optB88-vdW//rev-vdW-DF2 run on AlH2Cp adsorbed on Al/Sc-terminated Al3Sc(111) (remark: the same calculation in rev-vdW-DF2 missed its lab check on binding energies; some starts fell apart, so it may be short-lived) finished: harmonic ΔG_ads at 200 °C, 10 Pa = -0.43 eV, harmonic ΔG_ads at 300 °C, 10 Pa = -0.16 eV, harmonic ΔG_ads at 400 °C, 10 Pa = 0.11 eV